First-principles data

one Ir atom on suspended single-layer 1H-MoSe2 with two vertically aligned Se vacancies, one per face by RPBE on r²SCAN+rVV10 geometries (remark: not checked against measurements; leaving the opening costs more) → energy barrier for passing through the monolayer from the landing site 0.74 eV
isolated potassium atom on a free-standing hexagonal BN monolayer with a divacancy by RPBE on r²SCAN+rVV10 geometries (remark: not checked against measurements) → energy barrier for passing through the monolayer from the landing site 4.78 eV
single Rh atom adsorbed on a free-standing 1H-MoS2 monolayer containing one substitutional Nb at one Mo site by RPBE on r²SCAN+rVV10 geometries (remark: not checked against measurements; assumes that the spin changes freely) → energy barrier for passing through the monolayer from the landing site 4.27 eV
one Sn atom on an ideal, vacancy-free InSe ML membrane (freestanding) by rev-vdW-DF2 on r²SCAN+rVV10 geometries (remark: not checked against measurements) → energy barrier for passing through the monolayer from the landing site 1.61 eV
single Hf atom on free-standing graphene with an N-doped divacancy (4 rim C atoms replaced by N) by RPBE on r²SCAN+rVV10 geometries (remark: not checked against measurements; leaving the opening costs more) → energy barrier for passing through the monolayer from the landing site 1.43 eV
one Pt atom on free-standing pristine graphene, at 4% biaxial tension by r²SCAN+rVV10 (remark: not checked against measurements) → energy barrier for passing through the monolayer from the landing site 6.52 eV
one Ti atom on free-standing monolayer 1H-WSe2 with one Se vacancy in the upper face by rev-vdW-DF2 on r²SCAN+rVV10 geometries (remark: not checked against measurements; from below, a trap on the path costs more to leave) → activation energy for passing through the sheet from above, starting from the landing site 3.60 eV, ΔE‡ for upward passage through the sheet, relative to the landing site on the lower face 0.46 eV
Mn adatom on a free-standing 1T-HfS2 monolayer with a nearest-neighbour S divacancy across the layer, one vacancy in the top and one in the bottom face by r²SCAN+rVV10 (remark: not checked against measurements) → energy barrier for passing through the monolayer from the landing site 1.77 eV